First-principles data

SevenNet-0 (machine-learned potential) gives LaRhH₆ [R3̄m] (remark: without LO-TO splitting) a highest zone-center phonon frequency of 1689 cm⁻¹.